Formula, Space group, Method, Energy width of the hyperbolic regime [eV], Chroma, CIELAB lightness, Redness (a*), b* component in CIE L*a*b* color space, Lowest of the three principal plasma energies [eV]
Ti3Si2, P4/mbm, r²SCAN, 0.00, 3, 75, 2, 1, 2.97
La2Te, I4/mmm, r²SCAN+rVV10, 0.00, 19, 79, -3, 19, 2.14
Pd8Se, I4/mmm, r²SCAN, 0.00, 5, 87, 0.00, 5, 3.77
Pr3InO, Pm-3m, r²SCAN+rVV10, 0.00, 3, 81.7, -2, 2, 4.03
Tb3Ni2Ga9, Immm, r²SCAN, 0.00, 2, 79, 0.00, 1.9, 2.65
Ag3BiSe4, C2/m, r²SCAN+rVV10, 0.00, 8, 71, -1, -7, 2.81
NiPdTe, P4/nmm, r²SCAN, 0.00, 7.1, 72, 7, 1, 4.12
Nb3WTe2S6, Imm2, r²SCAN, 0.07, 4, 66, 2, -4, 0.68
Y3Ni6Zn2, Im-3m, r²SCAN, 0.00, 7, 83.9, 1, 7, 2.29
Bi3S4, R-3m, r²SCAN, 0.24, 12, 70, -3, -12, 1.16
NbCoB2, Pnma, r²SCAN, 0.00, 4, 77, -1, 4, 2.15
Ta2W, I4/mmm, r²SCAN, 0.00, 1, 76, 1, 1, 5.94
Ta4Nb3, R-3m, r²SCAN+D4, 0.00, 6, 72, 5, -4, 8.02
Zr3NbC4, Cmmm, r²SCAN, 0.00, 1, 70, -1, -1, 4.99
Zr5S2, C2/c, r²SCAN, 0.00, 2, 80, 0.00, 2, 1.63
TlSn3Te4, Cmmm, r²SCAN, 0.00, 3, 84.6, 3, 0.0, 3.49